Formula & Space group & Case & Method & Remark & Result \\
\hline
Sr$_2$UCu$_2$S$_5$(010) surface & C2/m & 3.9 Å thick film & PBEsol+U & - & largest spin moment on one atom 1.851 μB \\
Ba2Ir3O9 & I23 & Fe substituting for Ir, 1 in 6 & r2SCAN+rVV10 & - & density of states within about 0.4 eV of the Fermi level 0.425 states/eV per atom; spin polarisation near the Fermi level 14.36 %; net spin moment of the cell 1.057 μB; largest spin moment on one atom 2.754 μB \\
scheelite-type hafnium germanate & - & Y$_{\mathrm{Hf}}$ defect, site fraction 1/4 & r2SCAN+D3(BJ)-ATM & doubtful: it includes the strain energy of another functional's geometry & substitution energy 2.56 eV \\
Ag$_4$In(10$\bar{1}$1) surface & R$\bar{3}$m & 7.7 Å thick film & DFT-HSE06 & - & theoretical band gap 0.00 eV \\